Computed values

When AlB2N2P (space group Imm2) is calculated with HSE06, the DOS near EF (about ±0.2 eV) is 0.092 states/eV per atom.
We ran HSE06 on ordered In0.2Ga0.8P0.8Sb0.2 (space group Imm2) (under biaxial strain of +2% in the (001) plane, other dimensions fixed) and found that its average nearest-neighbor distance is 2.443 Å, its shortest Sb nearest-neighbour distance is 2.661 Å and its largest Sb–ligand distance in the first coordination shell is 2.741 Å.
When ZrPd2RuSi4 (space group Pm) is calculated with PBEsol, the V/N is 15.1 Å^3/atom.
We ran TPSS on YbPt5 (space group P6/mmm) and found that its V/N is 18.0 Å^3/atom.